Calculated properties

crystal; case; method; Bader charge of the reacting Mo atom at the transition state [e]; Bader charge of the reacting O atom at the transition state [e]; Bader charge of the reacting N atom at the transition state [e]; Bader charge of the reacting H atom at the transition state [e]
Mo(110) with an ordered (2×1) O adlayer in triply coordinated sites at θ = 1/2; reaction NH3 → NH2* + H* (dissociative adsorption), slab model with a 1.12 nm² lateral cell; r2SCAN+rVV10; 0.77; -1.19; -1.27; 0.58